First-principles data

1. a free-standing (111) film of 6 cation layers cut from polar orthorhombic (Pca21) HfO2, polar axis c, with 1 × (OH⁻ added on the positive face and H⁺ added on the negative face), doped with 1 Ti for Hf per 45 Å² cell, dopants in the outermost cation layer at the polarization's negative face: r2SCAN+rVV10 (remark: not checked against measurements; sensitive to the arrangement of H; the k-mesh can miss a band edge) ionization energy (IE) of the surface toward which the polarization points 6.52 eV, ionisation energy at the polarisation's negative face 6.07 eV, electron affinity (positive polarization face) 3.60 eV, EA of the negatively polarized surface 3.16 eV, calculated Eg (counting any surface states) 2.91 eV